Crystal & Symmetry & Method & Remark & Result \\
\hline
CaMgSi2N4 & I-4 & DFT-r2SCAN & doubtful & hole mass (harmonic mean over directions) 1.906 m_e \\
SrCa2TeO6 & R-3 & DFT-r2SCAN & - & hole mass (harmonic mean over directions) 2.748 m_e \\
BaSr3Bi2O & Immm & HSE12+SOC & - & hole mass (harmonic mean over directions) 0.174 m_e; shear modulus (Hill average) 24.81 GPa; Young's modulus (Hill average) 61.44 GPa; highest zone-centre vibration of the computed cell 279.3 cm⁻¹; Poisson's ratio (Hill average) 0.238; longitudinal speed of sound in a polycrystal 3.482 km/s \\
HgBe5S3Se3 & P3m1 & BEEF-vdW & - & hole mass (harmonic mean over directions) 0.721 m_e \\
HgZn5S4Te2 & R3 & MS0 & - & hole mass (harmonic mean over directions) 0.317 m_e \\
LaInS2 & R-3m & DFT-r2SCAN & - & hole mass (harmonic mean over directions) 0.393 m_e \\
Mg3ZnSi2O8 & Cm & DFT-PBEsol & doubtful & hole mass (harmonic mean over directions) 2.063 m_e \\
CaY2TiO6 & R3 & DFT-r2SCAN & doubtful & hole mass (harmonic mean over directions) 2.495 m_e \\
Sb2O2S & Pnnm & OFR2 & - & hole mass (harmonic mean over directions) 0.589 m_e \\
Sc5AgS8 & F-43m & DFT (LDA) & - & hole mass (harmonic mean over directions) 0.791 m_e \\
InPO4 & I-4 & MGGAC & doubtful & hole mass (harmonic mean over directions) 5.095 m_e \\
ordered Al0.5In0.5O & I4mm & DFT-PBEsol & doubtful & hole mass (harmonic mean over directions) 0.766 m_e \\
Zn2HfTiO6 & R3 & r2SCAN+rVV10 & - & hole mass (harmonic mean over directions) 2.296 m_e \\
Li5NI2 & Immm & DFT-HSE06 & doubtful & hole mass (harmonic mean over directions) 2.985 m_e \\
Rb2Na2TiSe4 & C222 & BEEF-vdW & - & hole mass (harmonic mean over directions) 1.417 m_e; highest zone-centre vibration of the computed cell 328.3 cm⁻¹ \\
AcLaTl2Se2S2 & P2/m & DFT-PBEsol & - & hole mass (harmonic mean over directions) 0.331 m_e; shear modulus (Hill average) 20.68 GPa; Young's modulus (Hill average) 53.10 GPa; highest zone-centre vibration of the computed cell 222.8 cm⁻¹; energy of mixing from AcLaTl2Se4 and AcLaTl2S4 in the P2/m structure 3.705 meV/atom; Poisson's ratio (Hill average) 0.284 \\